RPBE on r²SCAN geometries predicts that Mo at an interstitial site in TaB2 (space group P6/mmm) (remark: not checked against measurements; it pushes an atom of B off its site) has a solution energy of Mo relative to bulk Mo of 8.88 eV.
PBEsol on r²SCAN geometries gives an excess Ag atom dissolved in methylated organosilicate (SiCOH), one –CH3 per Si (charge -1, Fermi level at mid-gap, mean over cells' lowest sites) (remark: not checked against measurements; the glass is a bond-switching model) a solution energy relative to bulk Ag of 3.75 eV and a solution energy (atomic Ag reference) of 0.66 eV.
RPBE on r²SCAN geometries gives Ge incorporated on the Si sublattice in Ni2Si (space group Pnma) (rich limits set by the pure elements or spontaneous vacancies, ignoring other compounds) (remark: not checked against measurements) a solution energy of Ge under Ni-rich conditions, relative to bulk Ge of -0.76 eV and a solution energy of Ge under Si-rich conditions, relative to bulk Ge of 0.78 eV.
RPBE on r²SCAN geometries predicts that Be incorporated on the Ta sublattice in Ta4N3 (space group I4/mmm) (vacancy-ordered rock-salt structure, the lowest of the inequivalent sites) (remark: not checked against measurements) has a Be impurity formation energy, referenced to bulk Be and bulk Ta of 1.08 eV.
r²SCAN gives Cd incorporated on the Ru sublattice in TiRu (space group Pm-3m) (remark: not checked against measurements) a Cd impurity formation energy, referenced to bulk Cd and bulk Ru of 2.72 eV.
PBEsol on rescaled r²SCAN geometries predicts that F bound to the Al vacancy in AlTa2C (space group P6_3/mmc) (F next to 2 Al and 2 Ta, including the vacancy's formation, F taken from HF with release of H2, removed Al referred to the pure element) (remark: not checked against measurements) has a solution energy without ZPE correction of 2.52 eV and a solution energy E_sol with r²SCAN ZPE of 2.46 eV.
PBEsol on r²SCAN geometries predicts that Ag at a substitutional site in Os (space group P6_3/mmc) (remark: not checked against measurements) has a solution energy of Ag relative to bulk Ag of 2.51 eV.
PBEsol on r²SCAN geometries gives Zn incorporated on the Si sublattice in IrSi (space group Pnma) (remark: not checked against measurements) a Zn impurity formation energy, referenced to bulk Zn and bulk Si of 1.71 eV.
r²SCAN gives interstitial Rh in V2AlC (space group P63/mmc) (remark: not checked against measurements) a solution energy of Rh relative to bulk Rh of 2.07 eV.
RPBE on r²SCAN geometries predicts that Au incorporated on the Ta sublattice in TaTiN2 (space group I4_1/amd) (an ordered alloy) (remark: not checked against measurements) has an Au impurity formation energy, referenced to bulk Au and bulk Ta of 5.47 eV.
r²SCAN gives Fe incorporated on the N sublattice in Ta2N (space group P-31m) (the lowest of the inequivalent sites, rich limits set by the pure elements or spontaneous vacancies, ignoring other compounds) (remark: not checked against measurements) a solution energy of Fe under Ta-rich conditions, relative to bulk Fe of 3.55 eV and a solution energy of Fe under N-rich conditions, relative to bulk Fe of 6.64 eV.
PBEsol on r²SCAN geometries predicts that Li at an interstitial site in TiSi (space group Pnma) (remark: not checked against measurements) has a solution energy of Li relative to bulk Li of 2.69 eV.
optB86b-vdW on r²SCAN geometries gives In incorporated on the C sublattice in NbC (space group Fm-3m) (rich limits set by the pure elements or spontaneous vacancies, ignoring other compounds) (remark: not checked against measurements) a solution energy of In under Nb-rich conditions, relative to bulk In of 6.69 eV and a solution energy of In under C-rich conditions, relative to bulk In of 6.81 eV.
PBEsol on rescaled r²SCAN geometries predicts that the bound vacancy–fluorine pair in Zr (space group P6_3/mmc) (F next to 5 Zr, including the vacancy's formation, F taken from F2 gas) (remark: not checked against measurements) has a solution energy without ZPE correction of -2.14 eV and a solution energy E_sol with r²SCAN ZPE of -2.12 eV.
optB86b-vdW on r²SCAN geometries predicts that Sb on B's site in NbB2 (space group P6/mmm) (remark: not checked against measurements) has a Sb impurity formation energy, referenced to bulk Sb and bulk B of 9.37 eV.
r²SCAN predicts that Hf incorporated on the Ta sublattice in TaC (space group Fm-3m) (rich limits set by the pure elements or spontaneous vacancies, ignoring other compounds) (remark: not checked against measurements) has a solution energy of Hf under Ta-rich conditions, relative to bulk Hf of -1.86 eV and a solution energy of Hf under C-rich conditions, relative to bulk Hf of -2.49 eV.